Simulation summary

| compound | symmetry | case | functional | remark | E_surf [J m-2] |
|---|---|---|---|---|---|
| Mo2PtPd6 | C2/m | (001) surface, 11.6 Å film | EAM (force field) | - | 1.81 |
| (100) Cl2 Cu1 Li4 N1 surface | Immm | 5.4 Å thick | DFT-PBEsol | - | 0.97 |
| (100) Al1 Cu3 Ti2 surface | Cmmm | 4.1 Å thick | DFT-r2SCAN | doubtful: it includes the strain energy of another functional's geometry | 1.77 |
| Mg3Hf2TiN6 | C2/m | (100) surface, 6.6 Å film | DFT-HSE06 | - | 1.17 |
| Hf2CuGa2 | P4/mbm | (100) surface, 12.7 Å film | BEEF-vdW | doubtful: it includes the strain energy of another functional's geometry | 1.82 |
| (100) Co1 P1 Rh1 surface | P4/nmm | 19.2 Å thick | SevenNet-l3i5 (machine-learned potential) | - | 1.76 |
| (11-20) C2 Hf3 Sn2 Zr1 surface | P3m1 | 8.3 Å thick | vdW-DF2 | doubtful: it includes the strain energy of another functional's geometry | 1.60 |
| Si3CSn2 | Cm | (010) surface, 7.7 Å film | MS1 | doubtful: it includes the strain energy of another functional's geometry | 1.17 |
| (110) Ag2 Ge1 Hg1 Se2 Te2 surface | Fmm2 | 6.1 Å thick | DFT (LDA) | doubtful: it includes the strain energy of another functional's geometry | 0.52 |
| (101) Al1 Fe2 Ti3 surface | P4/mmm | 11.1 Å thick | MS0 | doubtful: it includes the strain energy of another functional's geometry | 2.50 |
| (11-20) Co1 Pt3 surface | R-3m | 8.2 Å thick | HSE12s | doubtful: it includes the strain energy of another functional's geometry | 2.12 |
| (110) Cr1 V4 W3 surface | P4/mmm | 6.4 Å thick | SevenNet-l3i5 (machine-learned potential) | - | 3.31 |
| (001) H4 K2 Mg1 surface | I4/mmm | 20.1 Å thick | DFT-HSE06 | - | 0.12 |
| (100) Ga5 Mg1 surface | C2/m | 9.1 Å thick | DFT-PBEsol | - | 0.66 |
| (10-10) Al2 Cs2 O7 Sb2 surface | P-3m1 | 9.9 Å thick | rSCAN | doubtful: it includes the strain energy of another functional's geometry | 1.09 |
| (10-10) Co4 Mo1 Nb1 surface | P-3m1 | 8.1 Å thick | DFT-PBEsol | - | 3.00 |